DFT results

compound & symmetry & case & functional & remark & result \\
\hline
C5H4N2O3S2 & P-1 & - & rVV10 & doubtful & reciprocal of the direction-averaged inverse hole effective mass 1.864 m0 \\
Ni$_8$Zn$_5$HgGe$_2$ & Cmmm & (001) biaxial strain, ε = +0.8% & r2SCAN meta-GGA & - & maximum first-shell Ni–neighbour separation r$_{max}$ 3.029 Å; strain perpendicular to the (001) plane -1.423 % \\
trirutile-type lithium hexafluorotitanate & - & P = 6 GPa & M08-HX & - & theoretical E$_{gap}$ 10.8 eV \\
In$_4$Al$_2$Sb$_3$As$_3$ & P$\bar{4}$m2 & (001) biaxial strain, ε = -1.2% & DFT (PBEsol) & - & R(589 nm) 40.45 %; refractive index at 589 nm 4.102; refractive index at 193 nm 0.833; extinction coefficient k at 193 nm 2.166 \\
Sb$_2$STe$_2$ & Cm & - & DFT-LDA & doubtful: it relaxed to a cell whose proportions differ from the given one's by over 8% & volume 27 Å³ per atom \\
MnNi$_5$Fe$_2$ & I4/mmm & under biaxial strain of -3% in the (001) plane, other dimensions fixed & r2SCAN meta-GGA & - & D(E) averaged from about 0.2 eV below to about 0.2 eV above E$_F$ 0.465 states/eV per atom; electron spin polarization in an energy window around E$_F$ -46.38 %; largest on-site spin moment 3.430 Bohr magnetons \\
Ba$_3$Ni$_2$O$_5$ & Cmmm & - & BEEF-vdW & - & magnetic moment per atom 0.1 Bohr magnetons per atom \\
Mn$_3$Co$_4$Ga & P4/mmm & - & PBEsol+DMFT & - & largest long-lived d-shell local moment in the paramagnetic state 3.212 Bohr magnetons; max. instantaneous d moment 3.444 Bohr magnetons \\
Nb$_4$Mo$_3$Ni$_2$ & P$\bar{3}$m1 & -2.25% uniaxial deformation along [1$\bar{1}$00] & DFT-LDA & - & theoretical E$_{gap}$ 0.0 eV \\
Na$_2$PdS$_2$ & Cmc2$_1$ & - & PBEsol+DMFT & - & largest long-lived d-shell local moment in the paramagnetic state 0.000 Bohr magnetons; max. instantaneous d moment 0.786 Bohr magnetons \\
barium hexafluoronickelate(IV) & R$\bar{3}$m & - & DFT-LDA & - & volume 13 Å³ per atom \\
Ca$_3$PSb & Pmmn & same cell size and shape as Sr$_3$PSb & DD-r²SCANH & - & theoretical minimum direct band gap 1.631 eV; 50th-percentile optical transition energy 3.803 eV \\